Relaxed structures from a DFT study of Sn on Hf's site next to W on Hf's site in HfO2 (P21/c)

They can include metastable forms, forms that only their symmetry keeps from distorting, and reference structures, such as a clean host or a free molecule. Many lattices were held, and may come from another functional. Learned potentials proposed many of the starting structures, and made any amorphous part.

A supercell with the defect (46 Hf, 96 O, 1 Sn and 1 W atoms, charge -1, net moment 1 μB), relaxed in HSE06:
144
Lattice="-4.2489 10.3633 -5.2169 4.2489 10.3633 5.2169 11.0918 -5.1816 -5.2374" pbc="T T T"
Sn 7.826 5.396 -8.875
O 6.106 6.636 -7.79
O 6.564 3.757 -7.674
O 6.707 9.05 -7.735
O 8.48 0.878 -7.057
O 3.344 6.036 -7.02
O 8.507 6.108 -6.982
O 8.486 11.258 -7.048
Hf 5.106 10.117 -6.763
Hf 5.095 4.972 -6.747
Hf 7.296 2.358 -6.312
Hf 2.195 7.553 -6.306
W 7.264 7.553 -6.274
O 8.992 -1.678 -6.018
O 3.901 3.468 -6.017
O 9.011 3.463 -6.03
O -1.209 8.642 -6.021
O 3.903 8.643 -6.017
O 8.959 8.649 -6.045
O 10.765 -3.827 -5.461
O 10.847 1.269 -5.355
O 10.846 11.59 -5.352
O 5.736 1.251 -5.342
O 0.632 6.429 -5.34
O 5.719 6.434 -5.291
O 10.859 6.447 -5.341
O 0.629 11.615 -5.339
O 5.737 11.606 -5.344
O 6.214 3.924 -5.095
O 1.104 9.102 -5.108
O 6.233 9.093 -5.132
O 8.021 6.899 -4.474
O -2.162 12.145 -4.462
O 8.048 1.71 -4.419
O 2.928 6.907 -4.412
O 2.933 12.081 -4.425
O 8.046 12.081 -4.432
Hf 9.76 2.806 -4.151
Hf 9.754 7.981 -4.163
Hf 9.762 13.182 -4.153
Hf 9.801 -2.389 -4.143
Hf 4.65 2.806 -4.143
Hf -0.453 7.975 -4.139
Hf 4.652 7.984 -4.143
Hf -0.464 13.177 -4.147
Hf 4.649 13.167 -4.147
Hf 6.885 0.206 -3.692
Hf 11.988 0.218 -3.713
Hf 1.761 5.393 -3.696
Hf 6.861 5.39 -3.7
Hf 11.985 5.404 -3.706
Hf 1.753 10.573 -3.692
Hf 6.877 10.579 -3.711
Hf 11.977 10.577 -3.72
Hf 6.879 15.766 -3.703
O 8.604 -0.885 -3.413
O 3.48 4.314 -3.418
O 8.586 4.314 -3.427
O -1.531 9.489 -3.378
O 3.481 9.5 -3.421
O 8.579 9.473 -3.422
O 3.475 14.67 -3.421
O 8.591 14.694 -3.423
O 10.412 11.655 -2.753
O 5.315 1.33 -2.731
O 10.418 1.335 -2.741
O 0.195 6.514 -2.728
O 5.302 6.518 -2.714
O 10.398 6.515 -2.749
O 0.206 11.707 -2.72
O 5.312 11.696 -2.74
O 5.301 16.88 -2.736
O 5.786 -1.339 -2.501
O 5.785 3.846 -2.498
O 10.887 3.849 -2.513
O 0.663 3.851 -2.507
O 0.714 9.029 -2.478
O 5.788 9.027 -2.516
O 10.894 9.016 -2.516
O 0.673 14.218 -2.49
O 5.782 14.207 -2.508
O 2.504 0.871 -1.826
O 7.626 0.86 -1.814
O 2.501 6.054 -1.812
O 7.622 6.065 -1.831
O 12.711 6.062 -1.837
O 2.511 11.242 -1.814
O 7.619 11.233 -1.827
O 2.504 16.412 -1.815
Hf 4.211 -0.221 -1.53
Hf -0.902 4.966 -1.524
Hf 4.221 4.967 -1.526
Hf 9.333 4.969 -1.541
Hf 4.222 10.15 -1.541
Hf 9.336 10.143 -1.545
Hf -0.892 10.156 -1.497
Hf -0.919 15.319 -1.527
Hf 4.218 15.33 -1.539
Hf 1.319 2.373 -1.097
Hf 6.446 2.363 -1.092
Hf 11.547 2.378 -1.099
Hf 1.331 7.558 -1.086
Hf 6.438 7.557 -1.091
Hf 11.562 7.564 -1.091
Hf 1.328 12.739 -1.091
Hf 6.448 12.741 -1.097
Hf 1.307 17.928 -1.088
O 3.052 3.474 -0.823
O 8.157 3.461 -0.818
O 13.212 3.501 -0.808
O 3.051 8.648 -0.805
O 8.154 8.643 -0.812
O 3.041 13.83 -0.808
O 4.873 6.44 -0.11
O 9.991 6.44 -0.129
O 4.88 11.621 -0.138
O 0.183 19.397 0.021
O 5.361 3.927 0.107
O 10.454 3.927 0.104
O 0.241 3.951 0.104
O 0.234 9.113 0.12
O 5.36 9.108 0.092
O 10.461 9.108 0.103
O 0.208 14.271 0.11
O 5.353 14.285 0.104
O 2.069 6.914 0.799
O 7.185 6.896 0.788
O 12.3 6.908 0.796
O 2.074 12.079 0.792
O 7.187 12.079 0.786
O 2.063 17.267 0.798
Hf 3.787 7.995 1.08
Hf 8.9 7.987 1.071
Hf 3.788 13.17 1.074
Hf 6.003 5.398 1.529
Hf 6.009 10.576 1.508
O 2.633 4.342 1.792
O 2.605 9.493 1.81
O 7.73 9.488 1.798
O 2.602 14.663 1.806
O 4.437 6.524 2.497
O 4.455 11.692 2.453
O 4.93 9.036 2.687
Hf 3.354 10.154 3.696

A supercell with the defect (46 Hf, 96 O, 1 Sn and 1 W atoms, charge -1, net moment 3 μB), relaxed in HSE06:
144
Lattice="-4.2489 10.3633 -5.2169 4.2489 10.3633 5.2169 11.0918 -5.1816 -5.2374" pbc="T T T"
Sn 7.835 5.395 -8.867
O 6.094 6.618 -7.807
O 6.579 3.772 -7.685
O 6.696 9.042 -7.73
O 8.479 0.877 -7.055
O 3.339 6.031 -7.018
O 8.511 6.079 -6.972
O 8.483 11.251 -7.044
Hf 5.097 4.976 -6.753
Hf 5.103 10.119 -6.764
Hf 7.297 2.362 -6.313
Hf 2.195 7.552 -6.307
W 7.264 7.563 -6.268
O 8.992 -1.681 -6.019
O 3.904 3.465 -6.019
O 9.017 3.454 -6.029
O -1.208 8.641 -6.019
O 3.905 8.64 -6.02
O 8.967 8.64 -6.048
O 10.765 -3.829 -5.458
O 10.849 1.266 -5.354
O 10.847 11.586 -5.352
O 5.738 1.252 -5.344
O 0.634 6.429 -5.34
O 5.72 6.442 -5.297
O 10.867 6.445 -5.338
O 0.628 11.615 -5.339
O 5.736 11.606 -5.343
O 6.215 3.928 -5.099
O 1.105 9.102 -5.108
O 6.234 9.096 -5.132
O 8.028 6.899 -4.478
O -2.164 12.155 -4.451
O 8.046 1.713 -4.419
O 2.928 6.908 -4.411
O 2.931 12.082 -4.425
O 8.045 12.08 -4.432
Hf 9.761 2.805 -4.151
Hf 9.76 7.981 -4.162
Hf 9.762 13.183 -4.158
Hf 9.797 -2.394 -4.144
Hf 4.652 2.807 -4.146
Hf -0.449 7.973 -4.14
Hf 4.651 7.986 -4.144
Hf -0.459 13.179 -4.146
Hf 4.649 13.167 -4.147
Hf 6.884 0.207 -3.693
Hf 11.988 0.216 -3.711
Hf 1.761 5.394 -3.694
Hf 6.862 5.391 -3.702
Hf 11.987 5.404 -3.704
Hf 1.752 10.573 -3.69
Hf 6.877 10.581 -3.709
Hf 11.978 10.578 -3.718
Hf 6.877 15.764 -3.701
O 8.602 -0.882 -3.415
O 3.481 4.314 -3.418
O 8.586 4.314 -3.428
O -1.526 9.484 -3.373
O 3.483 9.502 -3.422
O 8.581 9.474 -3.424
O 3.475 14.67 -3.42
O 8.589 14.691 -3.423
O 10.414 11.663 -2.751
O 5.314 1.331 -2.732
O 10.419 1.333 -2.741
O 0.195 6.512 -2.727
O 5.304 6.519 -2.717
O 10.4 6.515 -2.749
O 0.208 11.707 -2.719
O 5.313 11.696 -2.74
O 5.3 16.881 -2.736
O 5.785 -1.339 -2.501
O 5.787 3.847 -2.5
O 10.884 3.847 -2.512
O 0.663 3.85 -2.503
O 0.723 9.026 -2.478
O 5.788 9.026 -2.516
O 10.895 9.018 -2.515
O 0.673 14.217 -2.49
O 5.78 14.206 -2.506
O 2.503 0.87 -1.822
O 7.624 0.86 -1.815
O 2.502 6.053 -1.812
O 7.623 6.066 -1.834
O 12.71 6.06 -1.835
O 2.513 11.241 -1.813
O 7.619 11.233 -1.827
O 2.504 16.41 -1.816
Hf 4.211 -0.221 -1.53
Hf -0.902 4.964 -1.522
Hf 4.222 4.966 -1.528
Hf 9.333 4.968 -1.543
Hf 4.224 10.149 -1.541
Hf 9.337 10.144 -1.546
Hf -0.889 10.152 -1.493
Hf -0.915 15.32 -1.528
Hf 4.219 15.329 -1.539
Hf 1.319 2.373 -1.091
Hf 6.444 2.364 -1.092
Hf 11.544 2.377 -1.097
Hf 1.332 7.557 -1.084
Hf 6.438 7.557 -1.091
Hf 11.561 7.563 -1.09
Hf 1.33 12.738 -1.089
Hf 6.449 12.741 -1.095
Hf 1.306 17.928 -1.087
O 3.054 3.473 -0.822
O 8.156 3.461 -0.818
O 13.208 3.5 -0.81
O 3.054 8.647 -0.805
O 8.155 8.644 -0.813
O 3.042 13.829 -0.807
O 4.875 6.44 -0.112
O 9.989 6.439 -0.131
O 4.882 11.62 -0.137
O 0.176 19.389 0.012
O 0.239 3.95 0.108
O 5.362 3.928 0.106
O 10.453 3.926 0.105
O 0.236 9.111 0.123
O 5.361 9.108 0.092
O 10.46 9.109 0.103
O 0.21 14.271 0.111
O 5.354 14.285 0.107
O 2.069 6.913 0.801
O 7.185 6.896 0.788
O 12.294 6.908 0.796
O 2.077 12.079 0.794
O 7.189 12.08 0.787
O 2.063 17.267 0.798
Hf 3.789 7.995 1.078
Hf 8.901 7.988 1.07
Hf 3.79 13.17 1.076
Hf 6.004 5.399 1.529
Hf 6.009 10.577 1.51
O 2.634 4.343 1.793
O 2.607 9.492 1.81
O 7.73 9.489 1.799
O 2.604 14.665 1.806
O 4.438 6.523 2.497
O 4.456 11.693 2.456
O 4.932 9.035 2.685
Hf 3.355 10.152 3.696
